DFT results

Ge2ReRu3Ti2 (Pn-3m)
functional: r2SCAN
net magnetic moment: 0.00 μB per atom